Simulation summary

formula	symmetry	case	theory	remark	result	measured
Hf1 N2 V1	P-6m2	-	PBEsol	-	density ρ 10.82 g/cc; nearest-neighbor distance averaged over all atoms 2.121 Å; unit-cell parameter a 2.934 Å; cell length c 5.299 Å; avg. NN distance at the V site (6 neighbors) 2.091 Å	-
β-GaSe	-	under 1.5 GPa	r2SCAN+D3(BJ)	-	orientationally averaged effective hole mass (harmonic average) 0.258 mₑ	GaSe (hexagonal, P63/mmc) at ambient pressure: hole mass = 0.2 m_e (along c)
Ge1 Mg2 O6 Si1	R3	-	mBJ	doubtful	orientationally averaged effective hole mass (harmonic average) 2.721 mₑ	-
RuFe3Si4	R3	-	mBJ	doubtful: the gap is so narrow that the bands may be inverted	conduction-band effective mass 2.33 mₑ	-
Al1 As3 Ga2	Imm2	[010] axis strained by +1.6%, remaining dimensions unchanged	PBE	-	nearest-neighbor distance averaged over all atoms 2.493 Å; minimum first-shell distance around Ga 2.497 Å; maximum first-shell bond length around gallium 2.512 Å	-
CoPdSbAs	Pmm2	-2.4% biaxial strain in the (001) plane	r2SCAN	-	atomic volume 16.7 Å3/atom	-
Al1 Mn1 Pb1	P4/nmm	-	PBE	-	magnetic moment per atom 0.79 Bohr magnetons per atom	-
Cs1 Fe1 S2	Immm	[010] axis strained by +1.5%, remaining dimensions unchanged	r2SCAN	-	orientationally averaged effective hole mass (harmonic average) 1.444 mₑ; max. atomic spin moment m_s 3.275 μ_B; E(ε) − E(0) 0.786 meV atom⁻¹; uniaxial stress σ (positive in tension) 0.541 GPa	-